DFT results

Formula, Space group, Functional, Result
ThIr2B2C, I4/mmm, r²SCAN, r2SCAN electron-phonon resistivity at room temperature in the lowest-resistivity direction 16.26 micro-ohm cm; resistivity ratio of the least conductive to the most conductive direction at the r2SCAN level 1.1; r2SCAN electron-phonon resistivity at 77 K in the Ziman approximation 2.24 micro-ohm cm; r2SCAN phonon-limited TCR at room temperature 0.411 % per K; Drude relaxation time at room temperature (r2SCAN) 16.8 fs; intraband plasma energy at the r2SCAN level 4.09 eV
BaSrCu₂, "P6̄m2, hexagonal", r²SCAN, r2SCAN electron-phonon resistivity at room temperature in the lowest-resistivity direction 28.25 micro-ohm cm; resistivity ratio of the least conductive to the most conductive direction at the r2SCAN level 1.08; r2SCAN electron-phonon resistivity at 77 K in the Ziman approximation 6.03 micro-ohm cm; r2SCAN phonon-limited TCR at room temperature 0.344 % per K; Drude relaxation time at room temperature (r2SCAN) 19.5 fs; intraband plasma energy at the r2SCAN level 2.94 eV
LaCu₂Al₂, "I4/mmm, tetragonal", r²SCAN, r2SCAN electron-phonon resistivity at room temperature in the lowest-resistivity direction 16.45 micro-ohm cm; resistivity ratio of the least conductive to the most conductive direction at the r2SCAN level 1.85; r2SCAN electron-phonon resistivity at 77 K in the Ziman approximation 3.24 micro-ohm cm; r2SCAN phonon-limited TCR at room temperature 0.362 % per K; Drude relaxation time at room temperature (r2SCAN) 9.2 fs; intraband plasma energy at the r2SCAN level 5.24 eV
Sc2RhIr, Fm-3m, r²SCAN, r2SCAN electron-phonon resistivity at room temperature in the lowest-resistivity direction 4.48 micro-ohm cm; resistivity ratio of the least conductive to the most conductive direction at the r2SCAN level 1; r2SCAN electron-phonon resistivity at 77 K in the Ziman approximation 0.62 micro-ohm cm; r2SCAN phonon-limited TCR at room temperature 0.38 % per K; Drude relaxation time at room temperature (r2SCAN) 76.5 fs; intraband plasma energy at the r2SCAN level 3.78 eV
LiRhAl₂, "Fm3̄m, cubic", r²SCAN, r2SCAN electron-phonon resistivity at room temperature in the lowest-resistivity direction 8.71 micro-ohm cm
SrRu2P2, I4/mmm, r²SCAN, r2SCAN electron-phonon resistivity at room temperature in the lowest-resistivity direction 22.21 micro-ohm cm; resistivity ratio of the least conductive to the most conductive direction at the r2SCAN level 1.13; r2SCAN electron-phonon resistivity at 77 K in the Ziman approximation 3.45 micro-ohm cm; r2SCAN phonon-limited TCR at room temperature 0.38 % per K; Drude relaxation time at room temperature (r2SCAN) 14.7 fs; intraband plasma energy at the r2SCAN level 3.80 eV
YbNiH₃, "Pm3̄m, cubic", r²SCAN, r2SCAN electron-phonon resistivity at room temperature in the lowest-resistivity direction 5.38 micro-ohm cm; resistivity ratio of the least conductive to the most conductive direction at the r2SCAN level 1; r2SCAN electron-phonon resistivity at 77 K in the Ziman approximation 0.49 micro-ohm cm; r2SCAN phonon-limited TCR at room temperature 0.67 % per K; Drude relaxation time at room temperature (r2SCAN) 56.6 fs; intraband plasma energy at the r2SCAN level 4.01 eV
HfZnAl₂, "P4/mmm, tetragonal", r²SCAN, r2SCAN electron-phonon resistivity at room temperature in the lowest-resistivity direction 5.65 micro-ohm cm; resistivity ratio of the least conductive to the most conductive direction at the r2SCAN level 1.19; r2SCAN electron-phonon resistivity at 77 K in the Ziman approximation 0.78 micro-ohm cm; r2SCAN phonon-limited TCR at room temperature 0.383 % per K; Drude relaxation time at room temperature (r2SCAN) 22.2 fs; intraband plasma energy at the r2SCAN level 5.89 eV
Lu₃AlN, "Pm3̄m, cubic", r²SCAN, r2SCAN electron-phonon resistivity at room temperature in the lowest-resistivity direction 24.18 micro-ohm cm; resistivity ratio of the least conductive to the most conductive direction at the r2SCAN level 1; r2SCAN electron-phonon resistivity at 77 K in the Ziman approximation 4.03 micro-ohm cm; r2SCAN phonon-limited TCR at room temperature 0.37 % per K; Drude scattering time τ at room temperature 16.8 fs; intraband plasma energy at the r2SCAN level 3.47 eV
HfSbTe, "Immm, orthorhombic", r²SCAN, r2SCAN electron-phonon resistivity at room temperature in the lowest-resistivity direction 41.49 micro-ohm cm; resistivity ratio of the least conductive to the most conductive direction at the r2SCAN level 4.85; r2SCAN electron-phonon resistivity at 77 K in the Ziman approximation 13.99 micro-ohm cm; r2SCAN phonon-limited TCR at room temperature 0.35 % per K; Drude relaxation time at room temperature (r2SCAN) 27.8 fs; intraband plasma energy at the r2SCAN level 1.55 eV
Zr₃TiSb₂, "P4̄m2, tetragonal", r²SCAN, r2SCAN electron-phonon resistivity at room temperature in the lowest-resistivity direction 24.81 micro-ohm cm; resistivity ratio of the least conductive to the most conductive direction at the r2SCAN level 2.68; r2SCAN electron-phonon resistivity at 77 K in the Ziman approximation 4.69 micro-ohm cm; r2SCAN phonon-limited TCR at room temperature 0.367 % per K; Drude relaxation time at room temperature (r2SCAN) 14.9 fs; intraband plasma energy at the r2SCAN level 3.24 eV
ScIr₂In, "Fm3̄m, cubic", r²SCAN, r2SCAN electron-phonon resistivity at room temperature in the lowest-resistivity direction 7.54 micro-ohm cm; resistivity ratio of the least conductive to the most conductive direction at the r2SCAN level 1; r2SCAN electron-phonon resistivity at 77 K in the Ziman approximation 1.35 micro-ohm cm; r2SCAN phonon-limited TCR at room temperature 0.36 % per K; Drude scattering time τ at room temperature 88.6 fs; intraband plasma energy at the r2SCAN level 2.71 eV
LaRuGe, "P4/nmm, tetragonal", r²SCAN, r2SCAN electron-phonon resistivity at room temperature in the lowest-resistivity direction 55.57 micro-ohm cm; resistivity ratio of the least conductive to the most conductive direction at the r2SCAN level 1.43; r2SCAN electron-phonon resistivity at 77 K in the Ziman approximation 13.24 micro-ohm cm; r2SCAN phonon-limited TCR at room temperature 0.35 % per K; Drude relaxation time at room temperature (r2SCAN) 6.7 fs; intraband plasma energy at the r2SCAN level 3.24 eV
TiBeC, "P6̄m2, hexagonal", r²SCAN, r2SCAN electron-phonon resistivity at room temperature in the lowest-resistivity direction 11.97 micro-ohm cm; resistivity ratio of the least conductive to the most conductive direction at the r2SCAN level 1.08; r2SCAN electron-phonon resistivity at 77 K in the Ziman approximation 0.47 micro-ohm cm; r2SCAN phonon-limited TCR at room temperature 0.51 % per K; Drude relaxation time at room temperature (r2SCAN) 86.7 fs; intraband plasma energy at the r2SCAN level 2.11 eV
Li₂IrSi, "F4̄3m, cubic", r²SCAN, r2SCAN electron-phonon resistivity at room temperature in the lowest-resistivity direction 9.00 micro-ohm cm; resistivity ratio of the least conductive to the most conductive direction at the r2SCAN level 1; r2SCAN electron-phonon resistivity at 77 K in the Ziman approximation 1.36 micro-ohm cm; r2SCAN phonon-limited TCR at room temperature 0.39 % per K; Drude relaxation time at room temperature (r2SCAN) 10.0 fs; intraband plasma energy at the r2SCAN level 7.37 eV
LaNiGeH, "P4/nmm, tetragonal", r²SCAN, r2SCAN electron-phonon resistivity at room temperature in the lowest-resistivity direction 37.86 micro-ohm cm
KIr₂P₂, "I4/mmm, tetragonal", r²SCAN, r2SCAN electron-phonon resistivity at room temperature in the lowest-resistivity direction 15.53 micro-ohm cm; resistivity ratio of the least conductive to the most conductive direction at the r2SCAN level 10.22; r2SCAN electron-phonon resistivity at 77 K in the Ziman approximation 3.09 micro-ohm cm; r2SCAN phonon-limited TCR at room temperature 0.38 % per K; Drude relaxation time at room temperature (r2SCAN) 17.6 fs; intraband plasma energy at the r2SCAN level 3.54 eV
LuAlSi, "Cmcm, orthorhombic", r²SCAN, r2SCAN electron-phonon resistivity at room temperature in the lowest-resistivity direction 10.56 micro-ohm cm
PbNbSe2, P63/mmc, r²SCAN, r2SCAN electron-phonon resistivity at room temperature in the lowest-resistivity direction 36.24 micro-ohm cm
ThBeGe, "P6₃/mmc, hexagonal", r²SCAN, r2SCAN electron-phonon resistivity at room temperature in the lowest-resistivity direction 12.52 micro-ohm cm; resistivity ratio of the least conductive to the most conductive direction at the r2SCAN level 1.31; r2SCAN electron-phonon resistivity at 77 K in the Ziman approximation 1.80 micro-ohm cm; r2SCAN phonon-limited TCR at room temperature 0.39 % per K; Drude relaxation time at room temperature (r2SCAN) 36.4 fs; intraband plasma energy at the r2SCAN level 3.15 eV
LiNiAl₂, "Fm3̄m, cubic", r²SCAN, r2SCAN electron-phonon resistivity at room temperature in the lowest-resistivity direction 4.93 micro-ohm cm; resistivity ratio of the least conductive to the most conductive direction at the r2SCAN level 1; r2SCAN electron-phonon resistivity at 77 K in the Ziman approximation 0.43 micro-ohm cm; r2SCAN phonon-limited TCR at room temperature 0.414 % per K; Drude relaxation time at room temperature (r2SCAN) 20.6 fs; intraband plasma energy at the r2SCAN level 6.94 eV
C15 CaPt2, Fd-3m, r²SCAN, r2SCAN electron-phonon resistivity at room temperature in the lowest-resistivity direction 24.82 micro-ohm cm; resistivity ratio of the least conductive to the most conductive direction at the r2SCAN level 1; r2SCAN electron-phonon resistivity at 77 K in the Ziman approximation 5.05 micro-ohm cm; r2SCAN phonon-limited TCR at room temperature 0.35 % per K; Drude relaxation time at room temperature (r2SCAN) 8.1 fs; intraband plasma energy at the r2SCAN level 4.92 eV
BaZnSn₃, "I4mm, tetragonal", r²SCAN, r2SCAN electron-phonon resistivity at room temperature in the lowest-resistivity direction 15.27 micro-ohm cm; resistivity ratio of the least conductive to the most conductive direction at the r2SCAN level 9.18; r2SCAN electron-phonon resistivity at 77 K in the Ziman approximation 4.82 micro-ohm cm; r2SCAN phonon-limited TCR at room temperature 0.34 % per K; Drude relaxation time at room temperature (r2SCAN) 6.8 fs; intraband plasma energy at the r2SCAN level 5.74 eV
V₃BN, "Cmcm, orthorhombic", r²SCAN, "r2SCAN electron-phonon resistivity at room temperature in the lowest-resistivity direction 21.23 micro-ohm cm; resistivity ratio of the least conductive to the most conductive direction at the r2SCAN level 2.03; resistivity due to phonon scattering at 77 K, calculated with Ziman's formula 1.75 micro-ohm cm; r2SCAN phonon-limited TCR at room temperature 0.454 % per K; Drude relaxation time at room temperature (r2SCAN) 11.9 fs; intraband plasma energy at the r2SCAN level 3.64 eV"
Heusler ScCu2Ga, Fm-3m, r²SCAN, r2SCAN electron-phonon resistivity at room temperature in the lowest-resistivity direction 17.49 micro-ohm cm; resistivity ratio of the least conductive to the most conductive direction at the r2SCAN level 1; r2SCAN electron-phonon resistivity at 77 K in the Ziman approximation 3.24 micro-ohm cm; temperature coefficient of the phonon-limited resistivity at room temperature 0.355 % per K; Drude relaxation time at room temperature (r2SCAN) 10.7 fs; intraband plasma energy at the r2SCAN level 5.10 eV
LiNbB₄, "P6/mmm, hexagonal", r²SCAN, r2SCAN electron-phonon resistivity at room temperature in the lowest-resistivity direction 7.52 micro-ohm cm; resistivity ratio of the least conductive to the most conductive direction at the r2SCAN level 3.11; r2SCAN electron-phonon resistivity at 77 K in the Ziman approximation 0.37 micro-ohm cm; temperature coefficient of the phonon-limited resistivity at room temperature 0.56 % per K; Drude relaxation time at room temperature (r2SCAN) 39.6 fs; intraband plasma energy at the r2SCAN level 3.57 eV
ThP, Fm-3m, r²SCAN, r2SCAN electron-phonon resistivity at room temperature in the lowest-resistivity direction 14.00 micro-ohm cm; resistivity ratio of the least conductive to the most conductive direction at the r2SCAN level 1; r2SCAN electron-phonon resistivity at 77 K in the Ziman approximation 2.32 micro-ohm cm; r2SCAN phonon-limited TCR at room temperature 0.36 % per K; Drude relaxation time at room temperature (r2SCAN) 10.9 fs; intraband plasma energy at the r2SCAN level 5.66 eV
cubic Laves phase LaIr₂, -, r²SCAN, r2SCAN electron-phonon resistivity at room temperature in the lowest-resistivity direction 53.75 micro-ohm cm; resistivity ratio of the least conductive to the most conductive direction at the r2SCAN level 1; r2SCAN electron-phonon resistivity at 77 K in the Ziman approximation 11.18 micro-ohm cm; r2SCAN phonon-limited TCR at room temperature 0.344 % per K; Drude relaxation time at room temperature (r2SCAN) 14.3 fs; intraband plasma energy at the r2SCAN level 2.52 eV
ScZrN₂, "R3̄m, rhombohedral", r²SCAN, "r2SCAN electron-phonon resistivity at room temperature in the lowest-resistivity direction 13.16 micro-ohm cm; resistivity ratio of the least conductive to the most conductive direction at the r2SCAN level 1.07; resistivity due to phonon scattering at 77 K, calculated with Ziman's formula 0.74 micro-ohm cm; r2SCAN phonon-limited TCR at room temperature 0.48 % per K; Drude relaxation time at room temperature (r2SCAN) 8.5 fs; intraband plasma energy at the r2SCAN level 6.55 eV"
ThSbAs, "P4/nmm, tetragonal", r²SCAN, r2SCAN electron-phonon resistivity at room temperature in the lowest-resistivity direction 13.05 micro-ohm cm; resistivity ratio of the least conductive to the most conductive direction at the r2SCAN level 2.39; r2SCAN electron-phonon resistivity at 77 K in the Ziman approximation 2.94 micro-ohm cm; r2SCAN phonon-limited TCR at room temperature 0.35 % per K; Drude scattering time τ at room temperature 12.3 fs; intraband plasma energy at the r2SCAN level 4.96 eV
HfTaRe₂, "Fm3̄m, cubic", r²SCAN, r2SCAN electron-phonon resistivity at room temperature in the lowest-resistivity direction 5.86 micro-ohm cm; resistivity ratio of the least conductive to the most conductive direction at the r2SCAN level 1; r2SCAN electron-phonon resistivity at 77 K in the Ziman approximation 0.87 micro-ohm cm; r2SCAN phonon-limited TCR at room temperature 0.362 % per K; Drude relaxation time at room temperature (r2SCAN) 18.4 fs; intraband plasma energy at the r2SCAN level 6.74 eV
Ti₃Au₂C₂, "R3̄m, rhombohedral", r²SCAN, r2SCAN electron-phonon resistivity at room temperature in the lowest-resistivity direction 31.95 micro-ohm cm; resistivity ratio of the least conductive to the most conductive direction at the r2SCAN level 2; r2SCAN electron-phonon resistivity at 77 K in the Ziman approximation 6.17 micro-ohm cm; temperature coefficient of the phonon-limited resistivity at room temperature 0.394 % per K; Drude relaxation time at room temperature (r2SCAN) 12.4 fs; intraband plasma energy at the r2SCAN level 3.21 eV